Compound	Symmetry	Theory	Result	experiment
Al3P2As	P3m1, No. 156	PET-OMat-S (machine-learned potential)	volume 21.7 Å³/atom	-
monoclinic zirconia	-	PET-OMat-S (machine-learned potential)	shear modulus (Hill average) 81.64 GPa; Young's modulus (Hill average) 214.4 GPa; Poisson's ratio (Hill average) 0.313; longitudinal speed of sound in a polycrystal 7.279 km/s; transverse speed of sound in a polycrystal 3.796 km/s; elastic Debye temperature 551.7 K	shear modulus 97 GPa (monoclinic, polycrystal, extrapolated to zero porosity), Young's modulus 241 GPa (monoclinic), Poisson's ratio 0.3 (monoclinic, ceramic); ZrO2 (phase not stated): longitudinal speed of sound 7020 m/s (ceramic, sample density 5.70 g/cm3), transverse speed of sound 3660 m/s (ceramic, sample density 5.70 g/cm3)